Calculated properties

Crystal & Symmetry & Case & Functional & Remark & Electron affinity [eV] & measured \\
\hline
HfZr2S6 & R-3 & sheet, 2 layers & optB88-vdW & - & 5.52 & - \\
HfS & I4$_{1}$md, #109 & (110) face, 17.9 Å thick layer & r2SCAN+D3(BJ) & - & 2.76 & - \\
TlCdSb & - & thin (010)-oriented layer, t ≈ 10 Å, outermost Tl atoms replaced with In & HSE06 & - & 3.82 & - \\
Tl$_{2}$Se$_{3}$ & C2/c, #15 & (010) face, 6.3 Å thick layer & PBEsol & - & 3.88 & - \\
Ba$_{2}$TiS$_{3}$Se & Immm, #71 & (010) face, 9.8 Å thick layer & r²SCAN & - & 3.84 & - \\
H$_{3}$OBr & R3m, #160 & ultrathin sheet, N = 3 layers & LDA & doubtful & 3.83 & - \\
BaMgSi & Pnma & (010) surface, 7.1 Å film & rMS-RPBEl & - & 2.42 & - \\
KNa$_{2}$Sb & Fm$\bar{3}$m, #225 & (110) face, 5.4 Å thick layer & HISS & - & 1.93 & KNa2Sb (cubic, Fm-3m): electron affinity 1 eV (p-type) \\
SnPt2O6 & - & neutral O vacancy (next to 1 Pt and 2 Sn) in a sheet, 27-atom cell & HSE06 & doubtful & 5.08 & - \\
Mg$_{2}$CdHgSe$_{4}$ & P3m1, #156 & (11$\bar{2}$0) face, 8.6 Å thick layer & r²SCAN & - & 4.07 & - \\
Sb6SeTe8 & - & sheet & PBEsol & - & 4.37 & - \\
MgSbSe$_{2}$I & C2/m, #12 & (100) face, 13.2 Å thick layer & PBEsol & - & 4.56 & - \\